Relaxed structures from a DFT study of As on C's site next to interstitial C in C (Fd-3m)

They can include metastable forms, forms that only their symmetry keeps from distorting, and reference structures, such as a clean host or a free molecule. Many lattices were held, and may come from another functional. Learned potentials proposed many of the starting structures, and made any amorphous part.

A supercell with the defect (1 As and 216 C atoms, charge +2, net moment 1 μB), relaxed in HSE06:
217
Lattice="0 0 10.6793 0 -10.6793 0 10.6793 0 0" pbc="T T T"
C 4.009 -10.275 0.415
C 0.445 -10.237 0.445
C 7.575 -10.24 0.432
C 5.787 -8.463 0.443
C 9.353 -8.454 0.438
C 0.438 -6.669 0.437
C 3.993 -6.668 0.444
C 7.567 -6.675 0.439
C 5.787 -4.886 0.436
C 9.34 -4.892 0.439
C 2.214 -4.846 0.404
C 0.435 -3.105 0.435
C 4.007 -3.093 0.421
C 7.569 -3.116 0.439
C 2.22 -1.341 0.434
C 5.794 -1.349 0.426
C 9.345 -1.334 0.44
C 2.237 -8.456 0.452
C 3.116 -9.421 1.294
C 6.691 -9.362 1.319
C 10.241 -9.345 1.332
C 1.334 -7.55 1.333
C 4.884 -7.576 1.346
C 8.469 -7.566 1.318
C 6.676 -5.779 1.326
C 10.226 -5.775 1.33
C 3.124 -5.681 1.263
C 1.322 -3.978 1.321
C 4.907 -3.956 1.3
C 8.454 -4.004 1.329
C 3.112 -2.22 1.321
C 6.688 -2.224 1.323
C 10.227 -2.224 1.328
C 1.326 -0.464 1.326
C 4.908 -0.483 1.308
C 8.462 -0.447 1.328
C 2.125 -6.486 2.121
C 2.214 -10.281 2.215
C 5.833 -10.32 2.186
C 9.35 -10.239 2.22
C 4.08 -8.653 2.176
C 0.452 -8.457 2.236
C 7.595 -8.459 2.192
C 5.782 -6.666 2.221
C 9.348 -6.674 2.218
C 7.569 -4.891 2.221
C 0.407 -4.847 2.213
C 4.019 -4.799 2.17
C 2.213 -3.092 2.213
C 5.799 -3.098 2.213
C 9.336 -3.109 2.22
C 4.009 -1.35 2.214
C 0.434 -1.342 2.22
C 7.584 -1.349 2.217
C 3.035 -6.91 3.031
C 4.977 -9.494 3.058
C 1.292 -9.423 3.116
C 8.468 -9.35 3.107
C 6.718 -7.577 3.069
C 10.237 -7.564 3.112
C 8.458 -5.783 3.11
C 1.266 -5.683 3.124
C 4.941 -5.63 3.057
C 3.105 -3.955 3.104
C 6.699 -3.977 3.108
C 10.212 -3.982 3.113
C 1.321 -2.221 3.112
C 4.903 -2.224 3.109
C 8.46 -2.227 3.111
C 3.113 -0.48 3.113
C 6.707 -0.484 3.105
C 10.219 -0.464 3.113
C 3.214 -8.191 3.221
C 5.912 -8.602 3.854
C 3.916 -6.278 3.909
C 0.413 -10.277 4.009
C 4.019 -10.31 4.02
C 7.595 -10.265 3.999
C 9.35 -8.458 4.003
C 0.445 -6.669 3.993
C 7.576 -6.676 4.002
C 9.344 -4.891 4.002
C 2.172 -4.801 4.018
C 5.818 -4.834 4.004
C 0.422 -3.094 4.007
C 4.006 -3.095 4.005
C 7.58 -3.106 4.003
C 2.214 -1.351 4.009
C 5.801 -1.353 4.004
C 9.34 -1.345 4.004
C 2.171 -8.657 4.082
As 4.82 -7.574 4.82
C 6.712 -9.387 4.883
C 10.229 -9.354 4.895
C 1.344 -7.579 4.885
C 8.461 -7.566 4.893
C 10.234 -5.783 4.896
C 6.712 -5.743 4.897
C 3.059 -5.633 4.936
C 1.301 -3.958 4.906
C 4.903 -3.971 4.902
C 8.466 -3.995 4.896
C 3.11 -2.225 4.903
C 6.686 -2.227 4.897
C 10.22 -2.223 4.899
C 1.308 -0.485 4.908
C 4.905 -0.483 4.905
C 8.466 -0.458 4.895
C 3.057 -9.495 4.978
C 2.186 -10.322 5.834
C 5.785 -10.253 5.784
C 9.343 -10.239 5.788
C 0.442 -8.464 5.787
C 7.572 -8.456 5.78
C 2.222 -6.668 5.78
C 9.348 -6.675 5.785
C 0.437 -4.887 5.786
C 7.589 -4.872 5.787
C 4.005 -4.835 5.815
C 2.214 -3.099 5.798
C 5.794 -3.103 5.793
C 9.344 -3.113 5.787
C 0.426 -1.351 5.794
C 4.005 -1.353 5.8
C 7.569 -1.337 5.786
C 3.853 -8.602 5.911
C 5.882 -6.56 5.881
C 1.319 -9.363 6.691
C 4.883 -9.387 6.711
C 8.455 -9.347 6.676
C 3.069 -7.578 6.717
C 6.701 -7.557 6.7
C 10.234 -7.567 6.675
C 1.327 -5.78 6.675
C 8.463 -5.781 6.678
C 4.898 -5.744 6.711
C 3.109 -3.978 6.697
C 6.681 -3.996 6.68
C 10.229 -4.003 6.679
C 1.324 -2.225 6.687
C 4.898 -2.227 6.685
C 8.455 -2.225 6.677
C 3.105 -0.485 6.707
C 6.678 -0.45 6.678
C 10.227 -0.449 6.68
C 3.999 -10.265 7.594
C 0.433 -10.241 7.575
C 7.564 -10.235 7.564
C 2.192 -8.46 7.595
C 5.781 -8.456 7.572
C 9.345 -8.456 7.567
C 0.44 -6.675 7.566
C 4.002 -6.676 7.575
C 7.583 -6.673 7.582
C 2.222 -4.892 7.567
C 5.788 -4.872 7.588
C 9.345 -4.893 7.567
C 0.439 -3.117 7.568
C 4.003 -3.106 7.578
C 7.567 -3.111 7.567
C 2.218 -1.35 7.584
C 5.787 -1.337 7.569
C 9.341 -1.336 7.567
C 3.107 -9.35 8.468
C 6.676 -9.347 8.455
C 10.23 -9.347 8.46
C 1.319 -7.566 8.469
C 4.893 -7.566 8.461
C 8.462 -7.564 8.462
C 3.11 -5.783 8.457
C 6.678 -5.781 8.462
C 10.232 -5.783 8.454
C 1.329 -4.004 8.453
C 4.897 -3.995 8.465
C 8.455 -4.004 8.454
C 3.111 -2.227 8.46
C 6.678 -2.225 8.454
C 10.231 -2.225 8.455
C 4.895 -0.457 8.465
C 1.328 -0.447 8.461
C 8.454 -0.446 8.454
C 5.788 -10.239 9.343
C 9.343 -10.235 9.343
C 4.003 -8.457 9.349
C 7.567 -8.456 9.345
C 2.219 -6.673 9.347
C 5.786 -6.675 9.347
C 9.347 -6.674 9.346
C 0.439 -4.892 9.339
C 4.003 -4.89 9.343
C 7.567 -4.893 9.344
C 2.221 -3.109 9.335
C 5.787 -3.112 9.343
C 9.343 -3.114 9.342
C 0.44 -1.334 9.344
C 4.005 -1.344 9.34
C 7.567 -1.336 9.34
C 2.221 -10.239 9.35
C 0.439 -8.454 9.353
C 4.895 -9.353 10.23
C 1.333 -9.345 10.241
C 8.46 -9.347 10.23
C 3.112 -7.564 10.236
C 6.675 -7.566 10.235
C 10.233 -7.563 10.233
C 1.33 -5.775 10.225
C 4.897 -5.782 10.233
C 8.454 -5.783 10.231
C 3.113 -3.981 10.211
C 6.679 -4.002 10.228
C 10.23 -4.003 10.229
C 1.329 -2.224 10.226
C 4.899 -2.222 10.22
C 8.456 -2.225 10.23
C 3.113 -0.463 10.219
C 6.681 -0.449 10.227
C 10.233 -0.445 10.232
